DFT results

Mn2 Si2 Th1 (001) in I4/mmm | PET-MAD | NH₃ dissociation TS energy from a machine-learning potential on structures it optimized 0.05 eV | E_ads(NH₃, molecular) (MLIP energies and geometries) -0.79 eV | machine-learned force field (MLFF) energy of side-by-side NH₃ dissociation products at MLFF-optimized geometries -1.64 eV